Simulation summary

We ran ωB97M-V//r²SCAN+rVV10 on the reaction O-H* + HfCl4 → O-HfCl3* + HCl at a full inhibitor layer of 1,2-ethanedithiol (bound by ethanedithiol + OH* → C2H5S2* + H2O; 3.3 per nm²) on amorphous HfO2 with 6.7 OH per nm² (1.19 nm² cell) (remark: not checked against measurements; one patch of a glass that a learned potential made) and found that its reaction energy to the adsorbed products, relative to the separated reactants is -1.29 eV.